DFT results

At the r2SCAN+U level, LiCr2VO6 (R3, rhombohedral) shows an electron effective mass m* of 11.00 m_e.